{"formula": "InGaAl₃As₅", "sg": "Cm", "xc": "vdW-DF2", "volume per atom [Å³/atom]": 26.6}